Computed values

| Crystal | Space group | Functional | Remark | Result |
|---|---|---|---|---|
| ScLiZr2O6 | I-42m | SevenNet-l3i5 (machine-learned potential) | - | volume 12.9 Å³/atom |
| HfTiS4 | P2/m | PBE+D3(BJ) | doubtful: the gap is so narrow that the bands may be crossed or inverted | theoretical band gap 0.10 eV |